Calculations on C17H13ClN2O (P-1) with r2SCAN+rVV10 yield an electrons per atom (filled shells, N 2p) of 3.4, a band centre from the valence band top (filled shells, N 2p) of -5.38 eV, an electrons per atom (filled shells, Cl 3p) of 5.1 and a band centre from the valence band top (filled shells, Cl 3p) of -3.93 eV.
Calculations on triclinic Sr3Al3N5 (P-1) with r2SCAN meta-GGA yield an electrons per atom (filled shells, Al 3p) of 0.9, a band centre from the valence band top (filled shells, Al 3p) of -2.76 eV, an electrons per atom (filled shells, N 2p) of 4.7 and a band centre from the valence band top (filled shells, N 2p) of -1.80 eV.
Calculations on triclinic C13H11NO5 (P-1) with r2SCAN+rVV10 yield an electrons per atom (filled shells, C 2p) of 2.6, a band centre from the valence band top (filled shells, C 2p) of -5.33 eV, an electrons per atom (filled shells, H 1s) of 0.6, a band centre from the valence band top (filled shells, H 1s) of -6.49 eV, an electrons per atom (filled shells, O 2p) of 4.7 and a band centre from the valence band top (filled shells, O 2p) of -3.93 eV.
With r2SCAN meta-GGA, we obtain for trigonal Ti3VGa2 (P-3m1) an electrons per atom (filled shells, Ga 4p) of 2.7 and a band centre from the Fermi level (filled shells, Ga 4p) of -2.54 eV.
With r2SCAN meta-GGA, we obtain for tetragonal La2Ir4AlSi3 (P-4m2) an electrons per atom (filled shells, Al 3p) of 2.0, a band centre from the Fermi level (filled shells, Al 3p) of -4.11 eV, an electrons per atom (filled shells, Si 3p) of 2.8 and a band centre from the Fermi level (filled shells, Si 3p) of -4.11 eV.
With r2SCAN meta-GGA, we obtain for trigonal TiV3Ge2C2 (P3m1) an electrons per atom (filled shells, Ge 4p) of 2.9, a band centre from the Fermi level (filled shells, Ge 4p) of -3.70 eV, an electrons per atom (filled shells, C 2p) of 3.3 and a band centre from the Fermi level (filled shells, C 2p) of -4.44 eV.
Calculations on monoclinic Na5GaSn2 (P2_1/m) with r2SCAN meta-GGA yield an electrons per atom (filled shells, Sn 5p) of 3.6 and a band centre from the valence band top (filled shells, Sn 5p) of -1.29 eV.
With r2SCAN+rVV10, we obtain for NaSc2I6 (P-31c) an electrons per atom (filled shells, Sc 3d) of 1.8, an electrons per atom (filled shells, I 5p) of 5.4 and a band centre from the valence band top (filled shells, I 5p) of -3.46 eV.
Calculations on monoclinic TlAlCr2O8 (C2/m) with r2SCAN meta-GGA yield an electrons per atom (filled shells, Cr 3d) of 3.9, a band centre from the valence band top (filled shells, Cr 3d) of -3.82 eV, an electrons per atom (filled shells, O 2p) of 4.7 and a band centre from the valence band top (filled shells, O 2p) of -2.36 eV.
Calculations on triclinic Zn3Mn2Ta4O16 (P1) with r2SCAN+U yield an electrons per atom (filled shells, Zn 3d) of 9.9, a band centre from the valence band top (filled shells, Zn 3d) of -4.68 eV, an electrons per atom (filled shells, Mn 3d) of 4.9, a band centre from the valence band top (filled shells, Mn 3d) of -3.41 eV, an electrons per atom (filled shells, Ta 5d) of 2.3 and a band centre from the valence band top (filled shells, Ta 5d) of -4.18 eV.
Calculations on monoclinic Au4GeBi5 (C2/m) with r2SCAN+rVV10 yield an electrons per atom (filled shells, Bi 6s) of 1.9, a band centre from the Fermi level (filled shells, Bi 6s) of -11.00 eV, an electrons per atom (filled shells, Bi 6p) of 3.1 and a band centre from the Fermi level (filled shells, Bi 6p) of -3.02 eV.
With r2SCAN+rVV10, we obtain for monoclinic C12H17NO4S (P2_1) an electrons per atom (filled shells, N 2p) of 3.6, a band centre from the valence band top (filled shells, N 2p) of -4.58 eV, an electrons per atom (filled shells, S 3p) of 1.6 and a band centre from the valence band top (filled shells, S 3p) of -7.02 eV.
With r2SCAN+rVV10, we obtain for NaLiY2Cl8 (Cmmm) an electrons per atom (filled shells, Y 4d) of 1.6, an electrons per atom (filled shells, Cl 3p) of 5.5 and a band centre from the valence band top (filled shells, Cl 3p) of -1.44 eV.
Calculations on rhombohedral CaYbPBr (R3m) with r2SCAN+rVV10 yield an electrons per atom (filled shells, Yb 5d) of 1.5, an electrons per atom (filled shells, Yb 4f) of 13.8, a band centre from the Fermi level (filled shells, Yb 4f) of -0.12 eV, an electrons per atom (filled shells, P 3p) of 4.4, a band centre from the Fermi level (filled shells, P 3p) of -2.68 eV and an electrons per atom (filled shells, Br 4p) of 5.5.
Calculations on Ba2Ag5Al5 (Amm2) with r2SCAN meta-GGA yield an electrons per atom (filled shells, Ba 5p) of 6.0, a band centre from the Fermi level (filled shells, Ba 5p) of -13.96 eV, an electrons per atom (filled shells, Ag 4d) of 9.8, a band centre from the Fermi level (filled shells, Ag 4d) of -5.41 eV, an electrons per atom (filled shells, Al 3p) of 2.7 and a band centre from the Fermi level (filled shells, Al 3p) of -3.01 eV.
Calculations on Ba12Pd5O2 (C2/m) with r2SCAN meta-GGA yield an electrons per atom (filled shells, Ba 5p) of 6.0, a band centre from the Fermi level (filled shells, Ba 5p) of -14.31 eV, an electrons per atom (filled shells, Pd 4d) of 9.7, a band centre from the Fermi level (filled shells, Pd 4d) of -2.84 eV, an electrons per atom (filled shells, O 2p) of 5.3 and a band centre from the Fermi level (filled shells, O 2p) of -3.99 eV.
Calculations on trigonal LiTlNpF6 (P-31c) with r2SCAN+U yield an electrons per atom (filled shells, Np 5f) of 3.6, a band centre from the valence band top (filled shells, Np 5f) of -0.80 eV, an electrons per atom (filled shells, F 2p) of 5.5 and a band centre from the valence band top (filled shells, F 2p) of -3.68 eV.
With r2SCAN meta-GGA, we obtain for Mn2TiS4 (Imma) an electrons per atom (filled shells, Mn 3d) of 5.3, a band centre from the Fermi level (filled shells, Mn 3d) of -3.06 eV, an electrons per atom (filled shells, Ti 3d) of 2.5, a band centre from the Fermi level (filled shells, Ti 3d) of -3.45 eV, an electrons per atom (filled shells, S 3p) of 4.9 and a band centre from the Fermi level (filled shells, S 3p) of -3.55 eV.
Calculations on tetragonal La2Rh4AuSb3 (P-4m2) with r2SCAN meta-GGA yield an electrons per atom (filled shells, Au 5d) of 9.6, a band centre from the Fermi level (filled shells, Au 5d) of -4.69 eV, an electrons per atom (filled shells, Sb 5s) of 1.5, a band centre from the Fermi level (filled shells, Sb 5s) of -10.26 eV, an electrons per atom (filled shells, Sb 5p) of 3.3 and a band centre from the Fermi level (filled shells, Sb 5p) of -3.82 eV.
Calculations on Ru3Ir5 (I-4m2) with r2SCAN meta-GGA yield an electrons per atom (filled shells, Ru 4d) of 7.2, a band centre from the Fermi level (filled shells, Ru 4d) of -3.28 eV, an electrons per atom (filled shells, Ir 5d) of 7.8 and a band centre from the Fermi level (filled shells, Ir 5d) of -3.93 eV.
Calculations on S4N2 (P42nm) with r2SCAN+rVV10 yield an electrons per atom (filled shells, N 2p) of 3.4, a band centre from the valence band top (filled shells, N 2p) of -4.18 eV, an electrons per atom (filled shells, S 3p) of 3.4 and a band centre from the valence band top (filled shells, S 3p) of -3.92 eV.
Calculations on monoclinic C14H14Cu2I2N4 (C2/c) with r2SCAN+rVV10 yield an electrons per atom (filled shells, H 1s) of 0.7, a band centre from the valence band top (filled shells, H 1s) of -6.93 eV, an electrons per atom (filled shells, I 5p) of 5.6 and a band centre from the valence band top (filled shells, I 5p) of -2.32 eV.
With r2SCAN meta-GGA, we obtain for hexagonal BaAg6In4 (P-6) an electrons per atom (filled shells, In 5p) of 2.5 and a band centre from the Fermi level (filled shells, In 5p) of -2.72 eV.
With r2SCAN meta-GGA, we obtain for HoCo12B6 (R-3m) an electrons per atom (filled shells, Ho 5d) of 2.0, a band centre from the Fermi level (filled shells, Ho 5d) of -3.04 eV, an electrons per atom (filled shells, Co 3d) of 7.8, a band centre from the Fermi level (filled shells, Co 3d) of -2.34 eV, an electrons per atom (filled shells, B 2p) of 2.7 and a band centre from the Fermi level (filled shells, B 2p) of -4.45 eV.
Calculations on SrCa2Ag4 (Immm) with r2SCAN meta-GGA yield an electrons per atom (filled shells, Ag 4d) of 9.9 and a band centre from the Fermi level (filled shells, Ag 4d) of -5.02 eV.
With r2SCAN meta-GGA, we obtain for tetragonal LaZnGe (I4_1md) an electrons per atom (filled shells, Ge 4s) of 1.5, a band centre from the Fermi level (filled shells, Ge 4s) of -8.54 eV, an electrons per atom (filled shells, Ge 4p) of 3.5 and a band centre from the Fermi level (filled shells, Ge 4p) of -2.23 eV.
Calculations on tetragonal LaPd2PtSi (I4mm) with r2SCAN meta-GGA yield an electrons per atom (filled shells, La 5d) of 2.0, a band centre from the Fermi level (filled shells, La 5d) of -3.19 eV, an electrons per atom (filled shells, La 4f) of 0.2, a band centre from the Fermi level (filled shells, La 4f) of -2.52 eV, an electrons per atom (filled shells, Pd 4d) of 9.3 and a band centre from the Fermi level (filled shells, Pd 4d) of -3.53 eV.
With r2SCAN meta-GGA, we obtain for La2MgRu2 (C2/c) an electrons per atom (filled shells, La 5d) of 2.3, a band centre from the Fermi level (filled shells, La 5d) of -2.10 eV, an electrons per atom (filled shells, La 4f) of 0.3, a band centre from the Fermi level (filled shells, La 4f) of -1.58 eV, an electrons per atom (filled shells, Ru 4d) of 7.5 and a band centre from the Fermi level (filled shells, Ru 4d) of -1.91 eV.
With r2SCAN meta-GGA, we obtain for CaCoRuAs2 (I-4m2) an electrons per atom (filled shells, As 4p) of 3.8 and a band centre from the Fermi level (filled shells, As 4p) of -4.47 eV.
With r2SCAN meta-GGA, we obtain for La2Pt2Au (P4/mbm) an electrons per atom (filled shells, La 5d) of 2.1, a band centre from the Fermi level (filled shells, La 5d) of -3.08 eV, an electrons per atom (filled shells, La 4f) of 0.2, a band centre from the Fermi level (filled shells, La 4f) of -2.65 eV, an electrons per atom (filled shells, Pt 5d) of 9.0 and a band centre from the Fermi level (filled shells, Pt 5d) of -3.33 eV.
With r2SCAN+rVV10, we obtain for monoclinic C6H14N4 (C2/c) an electrons per atom (filled shells, C 2p) of 2.9, a band centre from the valence band top (filled shells, C 2p) of -6.52 eV, an electrons per atom (filled shells, H 1s) of 0.7, a band centre from the valence band top (filled shells, H 1s) of -6.43 eV, an electrons per atom (filled shells, N 2p) of 3.2 and a band centre from the valence band top (filled shells, N 2p) of -4.80 eV.
Calculations on orthorhombic Sc3Zr2Ag3 (Immm) with r2SCAN meta-GGA yield an electrons per atom (filled shells, Sc 3d) of 1.8, a band centre from the Fermi level (filled shells, Sc 3d) of -1.58 eV, an electrons per atom (filled shells, Zr 4d) of 3.2, a band centre from the Fermi level (filled shells, Zr 4d) of -1.41 eV, an electrons per atom (filled shells, Ag 4d) of 9.7 and a band centre from the Fermi level (filled shells, Ag 4d) of -5.35 eV.